Simulation summary

| Crystal | Space group | Case | Functional | Result |
|---|---|---|---|---|
| W2MoSi6 | C2/m | -1.5% uniaxial strain along [100] | rev-vdW-DF2 | DOS within ~0.2 eV of EF 0.081 states/eV per atom |
| monoclinic Ni2PtCo | P2/m | - | DFT-PBE | DOS within ~0.2 eV of EF 1.270 states/eV per atom; ⟨vF⟩ 2.630 10⁵ m/s; spin polarisation in the vicinity of the Fermi level -69.14 %; highest spin moment of any atom 1.758 μ_B |